At the PW91 level, monoclinic In2AlNSb2 in Cm shows an average DOS within approximately ±0.2 eV of the Fermi level of 0.128 states/eV per atom. According to PET-OMat-S (machine-learned potential), rhombohedral BiRuTi2O6 in R3 has a c44 of 61.93 GPa. According to DFT-r2SCAN, trigonal Ge2In2O5 in P-3m1 has a reciprocal of the direction-averaged inverse hole effective mass of 1.239 m_0. According to MACE-MPA-0 (machine-learned potential), rhombohedral RuNiSi4 in R-3m has a c44 of 21.36 GPa, a Hill-averaged Poisson ratio of 0.443, a polycrystalline P-wave velocity of 5.830 km/s, a transverse elastic wave velocity in the polycrystal of 1.861 km/s and a Debye temperature ΘD from the average sound velocity of 259.5 K. At the PBE+D3(BJ) level, trigonal Hf3S3Te2Se in P31m shows a volume per atom of 25 Å^3/atom. At the GLLB-SC level, hexagonal BN in P-6m2 (+3% biaxial strain in the (0001) plane) (remark: doubtful: the k-points may have missed a band edge, or a crossing of bands) shows an electron band mass of 0.90 m_0. At the WC level, cubic RuFe in Pm-3m shows an average DOS within approximately ±0.2 eV of the Fermi level of 1.384 states/eV per atom, a mean magnitude of the group velocity on the Fermi surface of 3.750 10⁵ m/s, a degree of spin polarisation around EF of -14.20 % and a maximum spin magnetic moment on a single atom of 2.522 μ_B. According to GW (G0W0 from PBE), cubic CaZrO3 in Pm-3m has a calculated direct gap Eg,dir of 5.317 eV.